AM05 gives V10Ge3Si3 in P-62m (remark: doubtful: it includes the strain energy of another functional's geometry) an E_f of -0.50 eV atom⁻¹.
MS2 gives TaRuIrCo in Pmmm (uniaxial ε_[100] = +1.6%, ε⊥ = 0) a density of states within about 0.2 eV of the Fermi energy of 0.740 states/eV per atom and an average Fermi velocity of 4.052 10⁵ m/s.
SevenNet-0 (machine-learned potential) gives Ba2HfPbO6 in P4/mmm a G_VRH of 76.77 GPa, a modulus of elasticity (Hill average) of 190.9 GPa, a Hill-averaged Poisson ratio of 0.243, an isotropic aggregate VP of 5.301 km s⁻¹, a transverse sound velocity vt of the polycrystalline aggregate of 3.087 km s⁻¹ and a Debye temperature from elastic constants of 408.1 K.
r2SCAN meta-GGA predicts that Ga4SiO8 in C2/m (at p = 1.5 GPa) has an effective mass of electrons of 0.32 m_0.
DFT (PBE) gives gallium(II) selenide (GaSe) in P63/mmc (biaxially strained by +3% in the (11-20) plane, cell otherwise fixed) a mean nearest-neighbor separation of 2.835 Å, a shortest bond length from Ga to its first coordination sphere of 2.835 Å and a longest Ga bond length in the first coordination shell of 2.864 Å.
r2SCAN meta-GGA predicts that a sheet of CaH2O2 (on the lattice of CdH2O2) has a harmonic average of the effective mass of holes over crystal directions of 1.317 m_0.
DFT-LDA predicts that MnFePtNi in Pmmm (uniaxial ε_[100] = +3%, ε⊥ = 0) has a net spin moment of 1.72 Bohr magnetons per atom.
WC predicts that a two-dimensional (2D) nanosheet of Bi4Te3Se3 (biaxially strained in plane by +1.5%) has a harmonic average of the effective mass of holes over crystal directions of 1.606 m_0.
DFT (PBEsol) predicts that a two-dimensional (2D) nanosheet of PdTa2S5 (same cell size and shape as PdTa2Se5) has a mean nearest-neighbor separation of 2.424 Å, a vertical distance between the top and bottom atoms of 4.219 Å and an average distance from the S site to its first coordination shell of 2.466 Å.
DFT (PBE) predicts that HfZr3O8 in I-42m (biaxially strained by +1.6% in the (110) plane, cell otherwise fixed) has an effective mass of electrons of 0.99 m_0.
DFT (PBEsol) gives Ni4GeSi3 in Pm an average distance from the Ni site to its 10 nearest neighbors of 2.488 Å.
PET-OMat-S (machine-learned potential) gives InScSbI in P-6m2 (remark: doubtful: it includes the strain energy of another functional's geometry) an E_f of -0.43 eV atom⁻¹.